| compound | space group | case | theory | remark | result |
|---|---|---|---|---|---|
| ZnSiSb2 (110) | I-42d | thickness t = 6.4 Å | LDA | doubtful: it includes the strain energy of another functional's geometry | surface energy 0.73 J/m² |
| In2GaPSb2 (11-20) | P3m1 | thickness t = 6.5 Å | TASK | - | electron affinity 3.97 eV |